{"compound": "yttrium orthoaluminate (010) with a titanium nitride (001) overlayer", "method": "r2SCAN+rVV10", "interfacial spacing d [Å]": 1.95}